[MACE-MPA-0 (machine-learned potential)] Rb2MnCl5Br (space group I4mm): min. optical phonon freq. at Γ (imag. as negative) = 36.70 1/cm
[DFT-PBEsol] Ni2Si3 (space group P63/mmc): bulk elastic modulus = 172 GPa
[LDA+SOC] K2SrSnS4 (space group I-42m) (remark: doubtful: it includes the strain energy of another functional's geometry): ΔHf = -1.30 eV per atom
[DFT-PBEsol] CaCu (space group R-3m): density of states N(E) averaged over approximately EF ± 0.2 eV = 0.593 states/eV per atom, Drude plasma energy ħω_p along the c axis = 4.530 eV, product of resistivity and electron mean free path, averaged over directions = 13.60 10⁻¹⁶ Ω m², product of resistivity and electron mean free path in the ab plane = 12.86 10⁻¹⁶ Ω m², out-of-plane (c-axis) ρλ product = 15.39 10⁻¹⁶ Ω m²